Simulation summary

| crystal | space group | system | functional | remark | result | lab value |
|---|---|---|---|---|---|---|
| TmOI | P4/nmm | N on O's site, in the growth that favours it most | r2SCAN+rVV10 with HSE06 band edges | further charges may be stable | formation energy E_f of the defect with charge +1 for a Fermi level at the top of the valence band 1.96 eV; formation energy E_f of the defect with charge 0 for a Fermi level at the top of the valence band 1.76 eV; formation energy E_f of the defect with charge -1 for a Fermi level at the top of the valence band 2.58 eV | - |
| sphalerite ZnTe | - | nearest-neighbor Cl(Te)–Vac(Te) pair | DFT-HSE06 | the host may rearrange around Cl_Te–v_Te(+1); the host may rearrange around Cl_Te–v_Te(-1) | (+/-) transition level above the valence band 1.40 eV; (+/-) transition level below the conduction band 0.84 eV | - |
| TaFeGe | Pnma | (100) face, outermost layer Ta, subsurface Fe | DFT-r2SCAN | - | mean in-plane tensile surface stress -3.9 N/m | - |
| HoMoB4 | Pbam | Vac(B), Wyck. 4h, x/a = 0.21, y/b = 0.81, z/c = 0.5, allowed chemical potentials that minimize the defect's E_f | r2SCAN with HSE06 band edges | further charges may be stable | E_form (EF at midgap) 2.23 eV | - |
| AgSnO(PO4) | C2/c | Sn(Ag), in equilibrium with the host's decomposition products | r2SCAN with HSE06 band edges | further charges may be stable | formation energy E_f of the defect with charge +1 for a Fermi level at the top of the valence band 1.27 eV | - |
| Ti3AlC4 | Pm-3m | (100) face, outermost layer TiAlC2, subsurface Ti2C2 | DFT-r2SCAN | - | electron work function 4.74 eV | - |
| (InxDy1−x)2O3 (x = 0.75) | Ia-3 | random solid solution | DFT-HSE06 | 4f levels left out | computed energy gap 3.28 eV | - |
| VO(AsO4) | Pnma | - | DFT-r2SCAN | - | E above hull 0.0 meV/atom; cohesive energy of the solid 4.97 eV/atom; mass density 3.77 g cm⁻³ | - |
| Rb2CuTaSe4 | Fddd | Ba(Rb), in the growth environment that most promotes this defect | r2SCAN+rVV10 with HSE06 band edges | further charges may be stable | formation energy E_f of the defect with charge +1 for a Fermi level at the top of the valence band -0.84 eV | - |
| Sr7GeN6 | Pbcn | excess electron self-trapped as a small polaron | DFT-r2SCAN | no self-trapped carrier was found | stabilisation energy of the self-trapped state 0.00 eV | - |
| Ga2SnI6 | R3 | - | DFT-HSE06 | - | computed energy band gap of an isolated layer 3.05 eV | - |
| La(CN2)Cl | P21/m | Pr(La), in equilibrium with the host's decomposition products | r2SCAN with HSE06 band edges | further charges may be stable | formation energy E_f of the defect with charge 0 for a Fermi level at the top of the valence band 0.02 eV; formation energy E_f of the defect with charge -2 for a Fermi level at the top of the valence band 8.69 eV | - |
| TiTa3N4 | Pm-3m | (211) face, outermost layer half a layer of Ta2N2, subsurface TiTaN2 | DFT-r2SCAN | - | surface energy per unit area 2.06 J m⁻² | - |
| CuGaTeSe | Cc | (110) face, outermost layer Cu, subsurface Te, from the bulk band edges | r2SCAN+rVV10 | - | electron affinity (EA) 4.07 eV | - |
| rutile TiO2 | P42/mnm | F(i) | DD-RSH-CAM | - | (+/-) transition level above the valence band 2.42 eV; (+/-) transition level below the conduction band 1.66 eV | - |
| Sr6SeS5 | C2/m | Vac(Se) | DD-RSH-CAM | further charges may be stable | (2+/+) double donor level above the valence band 2.14 eV; (2+/+) double donor level below the conduction band 2.01 eV; (+/0) donor level above the valence band 3.33 eV; donor ionization energy (+/0) 0.82 eV | - |
| Bi3.571Sb0.429GeTe7 | P-3m1 | random solid solution | r2SCAN+rVV10 | - | formation energy from the elements -0.21 eV/atom | - |
| CsNaTiO3 | Cmcm | Vac(Cs) | r2SCAN with HSE06 band edges | further charges may be stable | no. of unpaired electrons for defect charge 0 1; no. of unpaired electrons for defect charge -1 0.00 | - |
| Ge2S3 | Pnma | Br(S), Wyckoff 4c, x = 0.18, y = 0.25, z = -0.0, in the chemical potential limit that most favors the defect | r2SCAN+rVV10 with HSE06 band edges | further charges may be stable | formation energy E_f of the defect with charge +1 for a Fermi level at the top of the valence band -0.09 eV | - |
| La10Se19 | P42/n | Vac(Se), Wyckoff site 8g, x = 0.07, y = 0.61, z = 0.75 | r2SCAN+rVV10 with HSE06 band edges | further charges may be stable | E_ZPL (electron capture, initial charge +2) 0.59 eV; reorganization energy for electron capture by the q = +2 defect 0.69 eV; mean phonon energy Eph for capture of an electron by the +2 charge state 8 meV; lower-bound estimate of the Huang–Rhys parameter S for electron trapping in charge state +2 84.0; classical barrier for nonradiative electron capture in the +2 charge state 0.00 eV | - |
| Mg2TiO4 | P4122 | N(O), Wyckoff 8d, x = 0.26, y = 0.48, z = 0.98, optimal growth conditions for forming this defect | r2SCAN with HSE06 band edges | further charges may be stable | E_form (EF at midgap) 2.24 eV | - |
| Ba2Mn3Sb2O2 | I4/mmm | dilute Mo impurity | DFT-r2SCAN | it replaces Mn; with a chemical potential of -0.07 eV for the replaced atom | heat of solution ΔH_sol from the pure element 1.27 eV | - |
| scheelite-type CaSeO4 | - | (101) face, outermost layer Ca, subsurface O | DFT-r2SCAN | - | Δz of surface Ca (positive away from the slab center) -0.30 Å | - |
| AlTiN2 | P4/mmm | (110) face, outermost layer AlTiN2, subsurface AlTiN2 | DFT-r2SCAN | - | surface energy per unit area 1.42 J m⁻² | - |
| YbSn | P4/mmm | (101) face, outermost layer YbSn, subsurface YbSn | DFT-r2SCAN | - | mean in-plane tensile surface stress 1.2 N/m | - |
| AgCuZnSnTe4 | I-4 | Sn vacancy, in the growth that favours it most | r2SCAN+rVV10 with HSE06 band edges | - | E_form (EF at midgap) 2.32 eV | - |
| La4C2Br5 | Immm | - | r2SCAN+rVV10 | - | cell volume per atom 27.2 Å^3/atom | - |
| MgCd4S5 | I-4 | Ni on Mg's site | r2SCAN+rVV10 with HSE06 band edges | - | no. of unpaired electrons for defect charge +1 3; no. of unpaired electrons for defect charge 0 2; no. of unpaired electrons for defect charge -1 1 | - |
| wurtzite AlN | - | nearest-neighbor Be(Al)–H(i) pair | DFT-r2SCAN | - | metastable (-/2-) double acceptor level above the valence band 2.42 eV | - |
| La2HfIn9 | P4/mmm | neutral Vac(Hf), Hf-rich | DFT-r2SCAN | - | formation energy without structural relaxation 0.69 eV | - |
| clathrate-I Si | - | (100) face, outermost layer 6 Si, subsurface 2 Si, from the bulk band edges | DFT-HSE06 | - | ionization potential 5.84 eV | Si (diamond, Fd-3m): ionisation energy = 5.3 eV (single crystal, (100) face, clean 2x1 reconstructed surface) |
| monoclinic NiCo2Se4 | C2/m | neutral Vac(Ni), Ni-rich | DFT-r2SCAN | - | defect formation energy 0.19 eV | - |